crystal & symmetry & system & method & remark & result \\
\hline
cubic Al4ZnMgO8 & F-43m & neutral interstitial H, 28-atom supercell & HSE06@PBE & - & computed gap between filled and empty levels 2.387 eV; net spin moment of the cell 1 μB; largest spin moment on one atom 0.212 μB \\
trigonal AlGa3In2Sb6 & P3m1 & neutral vacant In site (site 2 of 2), 36-atom supercell & DFT (PBEsol) & - & computed gap between filled and empty levels 0.000 eV \\
CdZnO2 & R3m & - & PBE+D3 & - & computed gap between filled and empty levels 0.022 eV \\
trigonal Ga2NAs & P3m1 & neutral vacant N site (site 2 of 2), 32-atom supercell & DFT (PBEsol) & - & computed gap between filled and empty levels 0.000 eV \\
trigonal Sc2Ge2Te5 & P-3m1 & neutral Ge interstitial, 36-atom supercell & DFT (PBE) & - & computed gap between filled and empty levels 0.000 eV \\
rhombohedral TiHfMn2O6 & R3 & substitutional Bi on the Hf site, substituted fraction x = 1/4 & DFT (LDA) & - & computed gap between filled and empty levels 0.000 eV \\
trigonal ordered In0.5Al0.5N & P3m1 & substitutional C on the N site (next to 4 Al), with 6.25% carbon & PBEsol0 & - & computed gap between filled and empty levels 1.582 eV; largest spin moment on one atom 0.324 μB \\
trigonal ordered Sn0.2Si0.8C & P3m1 & neutral vacant Sn site, 40-atom supercell & hybrid DFT (HSE06) & doubtful: the moment doesn't fit the electron count, so bands are partly filled on this k-mesh & computed gap between filled and empty levels 0.000 eV; net spin moment of the cell 1.5 μB; largest spin moment on one atom 0.383 μB \\
In3PAs2 & P3m1 & neutral As vacancy (site 2 of 2), 24-atom cell & DFT (PBEsol) & doubtful: the moment doesn't fit the electron count, so bands are partly filled on this k-mesh & computed gap between filled and empty levels 0.000 eV \\
monoclinic In2BSbAs2 & Cm & neutral B on the Sb site, 30-atom supercell & PBE+D3(BJ) & - & computed gap between filled and empty levels 0.000 eV \\
rhombohedral ordered Ge0.5Si0.5C & R3m & neutral vacant Ge site, 28-atom supercell & DFT (PBEsol) & doubtful: the moment doesn't fit the electron count, so bands are partly filled on this k-mesh & computed gap between filled and empty levels 0.000 eV \\
monoclinic silver diphosphide & P21/c & neutral Ag interstitial, 24-atom supercell & rSCAN & - & computed gap between filled and empty levels 0.000 eV \\